Rb4Al2InGa3 [Cm] | SCAN+rVV10 (remark: doubtful: it includes the strain energy of another functional's geometry) | mixing energy relative to Rb4Al5In and Rb4InGa5 in the Imm2 structure -12.94 meV/atom